According to DFT-r2SCAN, ScAlB4 (space group No. 65) has a mean atomic volume of 9.3 Å3/atom.